Simulation summary

crystal & space group & case & method & remark & result \\
\hline
hydroxylated α-Al2O3(0001), with 15.3 bridging OH per nm² & - & band of the Al-O stretch of OH bonded to two Al (mixed with the bend of OH bonded to two Al; 3 modes per cell) at the reacting site after the step O-H* + MoCl5 → O-MoCl4* + HCl, 1.4 nm² cell & DFT (PBEsol) & not checked against measurements; the product may have lower forms; less sure, as it couples to atoms that were held & IR intensity per cell with the field normal to the surface 20 km/mol \\
Mo3Al & Pm-3n & point defect Sn_Al, Δμ_i ≤ 0 and vacancy E_f ≥ 0 as the only bounds on the rich limits, no limits from other compounds & DFT (r2SCAN) & not checked against measurements & Sn impurity formation energy in the Mo-rich limit, referenced to bulk Sn 0.14 eV; Sn impurity formation energy in the Al-rich limit, referenced to bulk Sn 1.17 eV \\
amorphous indium-zinc oxide (1:2 In:Zn) & - & O atom (bonded to 2 In and 1 Zn; to 2 In and 2 Zn without the defect; 2.64 Å from the defect) at interstitial H (charge -1; as H on metal; nearest metals Zn at 1.7 Å, In at 2.0 Å, Zn at 2.7 Å, In at 2.8 Å and Zn at 2.9 Å) & HSE06 on r2SCAN geometries & such values missed their lab check; a learned potential made the glass; usually not the lowest form at this charge; includes a lasting rearrangement of the glass; the sign means little, as η is near 1 & ¹⁷O quadrupolar coupling constant C_Q 4.45 MHz \\
Aurivillius-phase SrBi2Ta2O9 & Cmc21 & point defect F_i & DFT (r2SCAN) & - & Bader charge of the F atom in charge state -1 -0.79 e \\
Ag diffusion along the coincidence interface of Cu(111) with C-terminated 3C-SiC(-1-1-1) & - & lattices matched 13:9 by surface cells, in-plane rotation 13.9°, SiC lattice strained to fit by -1.4% and -1.4% & DFT (PBEsol) & the same calculation in r2SCAN missed its lab check; an idealized interface & segregation energy from the energetically most favorable site in bulk copper (negative if exothermic) -0.04 eV \\
Rh(acac)3 + O → Rh(acac)2 + CH3C(O)2CHC(CH3)O, all adsorbed on Rh(211) & - & acac: acetylacetonate & r2SCAN+rVV10//rev-vdW-DF2 & the same calculation in rev-vdW-DF2 missed its lab check; only an estimate, as no saddle converged; the slab's lower magnetic state isn't used & ΔE‡ from the separately adsorbed reactants 2.19 eV \\
wurtzite GaN & P63mc & Ca on Ga's site, charge 0, spin 1/2, about Cs symmetry, nucleus: Ca with 4 N at 2.20 to 2.26 Å, part of the defect, 2.26 Å from the atom with the most spin & r2SCAN on HSE06 geometries & the isotropic part lacks core polarization & isotropic ⁴³Ca hyperfine coupling a -1.02 MHz; anisotropic ⁴³Ca hyperfine constant b (A∥ = a + 2b) -6.21 MHz \\
bare anatase TiO2(101) & - & C atom (bonded to 2 H, O and C) of intact adsorbed EtOH, coverage 0.86 per nm² & r2SCAN ΔSCF on r2SCAN+rVV10 geometries & not checked against measurements & core-level C 1s binding-energy shift relative to C bonded to 2 H, O and C in gaseous EtOH -0.18 eV; initial-state part of the C 1s shift (relative to C bonded to 2 H, O and C in gaseous EtOH) 1.15 eV; final-state (screening) part of the C 1s shift (relative to C bonded to 2 H, O and C in gaseous EtOH) -1.33 eV \\
cubic Y2O3 & - & point defect Co_Y, Y site, CN = 6 (O), d_avg = 2.28 Å, M = 4 μB (q = 0), 3 μB (q = -1) & DFT (r2SCAN) & such values missed their lab check & PL FWHM (0 K, electron capture, initial charge 0) 0.56 eV \\
decomposition of adsorbed SiF(CH3)2 to adsorbed SiFCH3 and adsorbed CH3 on the Pt(111) surface & - & - & rev-vdW-DF2 & not checked against measurements & reaction energy at infinite separation of the adsorbed species -0.55 eV \\
Ti(CH3)Cl3 adsorbed on Al-terminated Al3Ti(110) precovered with 17.1 Al per nm² & - & 1.4 nm² cell & rev-vdW-DF2 & this method missed its lab check on clean surfaces & adsorption energy E_ads (negative = bound) -0.47 eV \\
(Nd, Ta) co-doped rutile TiO2 with 1 Nd and 1 Ta on Ti sites in 16 formula units & - & most stable of the configurations tested, unstressed, monoclinic Cm, axes as in ideal rutile with a ≤ b & DFT (LDA) & the same calculation in PBEsol on the r2SCAN+rVV10 structure missed its lab check; the rutile cell is partly reconstructed; the rutile cell can't hold a distortion that may lower it & high-frequency dielectric constant along a 7.06; high-frequency dielectric constant along b 7.06; c-axis electronic dielectric constant 8.17 \\